With r2SCAN meta-GGA, we obtain for PrIrIn5 (P4/mmm) a minimum Ir–In interatomic distance of 2.77 Å, a first-neighbor distance r(In–In) of 2.94 Å and a minimum Pr–In interatomic distance of 3.30 Å.